Calculated properties

The reaction [C4H11O3Si]H* + HfCl4 → [C4H11O3Si]HfCl3* + HCl at a full inhibitor layer of butyltrihydroxysilane (bound by Si(nBu)(OH)3 → SiC4H11O3* + ½ H2; 5.1 per nm²) on bare Ru(0001) (1.57 nm² cell) was studied in rev-vdW-DF2//r²SCAN+rVV10 (remark: not checked against measurements), where its ΔETS (vs. separated reactants) equals 1.11 eV, its ETS − EIS, with the adsorbed state as initial state (IS) equals 1.43 eV, its reaction energy with the products still adsorbed, referenced to the separated reactants equals 1.07 eV and its ΔEr for non-interacting reactants going to non-interacting products equals 0.91 eV.

Within HSE06-D3(BJ)//r²SCAN+rVV10, the reaction O-H* + Ru(EtCp)2 → O-Ru(EtCp)* + EtCpH (Ru(EtCp)2 = bis(ethylcyclopentadienyl)ruthenium) at a full inhibitor layer of octylphosphonic acid (bound by OctPO3H2 + OH* → PC8H18O3* + H2O; 4.1 per nm²), less one molecule per cell, on amorphous SiO2 with 4.1 OH per nm² (1.45 nm² cell) (remark: not checked against measurements; from a constrained structure, not a true saddle; one patch of a glass that a learned potential made; the reference layer relaxed to a lower form; the slab has a lower form) is found to have a ΔETS (vs. separated reactants) of 3.03 eV and an ETS − EIS, with the adsorbed state as initial state (IS) of 3.76 eV.

Within optB88-vdW//r²SCAN+rVV10, the reaction O-H* + Ru(cymene)(chd) → O-Ru(chd)(cymene·H)* (Ru(cymene)(chd) = (1,3-cyclohexadiene)(p-cymene)ruthenium) on O-terminated TiN(111) with 1 ML O on the sites of the next N layer and H on 1/3 of the O atoms (in-plane cell area 0.93 nm²) (remark: r2SCAN+rVV10 missed its lab check on barriers; from a constrained structure, not a true saddle) is found to have a ΔETS (vs. separated reactants) of -0.33 eV.

Within rev-vdW-DF2//r²SCAN+rVV10, the reaction [C2H2N3]* + HfCl4 → Cl* + [C2H2N3]HfCl3* at a full inhibitor layer of 1,2,4-triazole (bound by triazole + OH* → C2H2N3* + H2O; 4.2 per nm²) on amorphous HfO2 with 6.7 OH per nm² (1.19 nm² cell) (remark: not checked against measurements; from a constrained structure, not a true saddle; one patch of a glass that a learned potential made) is found to have a ΔETS (vs. separated reactants) of -0.83 eV and an ETS − EIS, with the adsorbed state as initial state (IS) of 0.41 eV.

Within r²SCAN+rVV10, the reaction [C4H9S]* + CoCp(CO)2 → C5H5* + [C4H9S]Co(CO)2 (CoCp(CO)2 = dicarbonyl(cyclopentadienyl)cobalt) at a full inhibitor layer of butanethiol (bound by BuSH → C4H9S* + ½ H2; 6.1 per nm²) on Cu(111) (clean surface) (in-plane cell area 1.48 nm²) (remark: not checked against measurements; an inhibitor lifts off the surface, over an unknown barrier; from a constrained structure, not a true saddle; its electronic state is in doubt) is found to have a ΔETS (vs. separated reactants) of 3.25 eV and an ETS − EIS, with the adsorbed state as initial state (IS) of 3.62 eV.

The reaction MoO2Cl2 → MoO2Cl* + Cl* at a full inhibitor layer of (dimethylamino)trimethylsilane (bound by SiMe3(NMe2) → SiC3H9* + C2H6N*; 1.2 per nm²), less one molecule per cell, on W(110), with half a layer of O in threefold hollows (2×1) (1.70 nm² cell) was studied in optB88-vdW//r²SCAN+rVV10 (remark: not checked against measurements; from a constrained structure, not a true saddle), where its ΔETS (vs. separated reactants) equals -2.05 eV and its ΔETS, inhibited minus uninhibited surface, each at its best site equals -0.26 eV.

The reaction [C2H5S2]* + Ru(tmm)(CO)3 → [C2H5S2]Ru(tmm)(CO)2* + CO (Ru(tmm)(CO)3 = tricarbonyl(trimethylenemethane)ruthenium) at a full inhibitor layer of 1,2-ethanedithiol (bound by ethanedithiol + NH2* → C2H5S2* + NH3; 3.4 per nm²), less one molecule per cell, on non-crystalline Si₃N₄ with 4.3 surface NH₂ and 4.3 surface NH per square nanometer (in-plane cell area 1.16 nm²) was studied in rev-vdW-DF2//r²SCAN+rVV10 (remark: not checked against measurements; an unconfirmed saddle; its edge-sharing tetrahedra may be unusually reactive; one patch of a glass that a learned potential made; the reference layer relaxed to a lower form; the slab has a lower form), where its ΔETS (vs. separated reactants) equals 1.17 eV.

Within HSE06-D3(BJ)//r²SCAN+rVV10, the reaction MoO(OH)(acac)2* + H2 → MoHO(OH)(acac)* + Hacac on AlN(0001), with NH2 on three in four of the top Al atoms and NH3 on the rest, carrying the product of N-H* + MoO2(acac)2 → N-MoO(OH)(acac)2* (in-plane cell area 1.00 nm²) (remark: not checked against measurements; an unconfirmed saddle; the polar slab has an unscreened field; the precursor's own reaction is doubtful; the saddle covers only part of the step) is found to have a ΔETS (vs. separated reactants) of 0.76 eV.